Simulation summary

Calculations on NiTi (P31m) with r2SCAN yield a Js of 0.17 T and a spin polarization at EF of 28 %.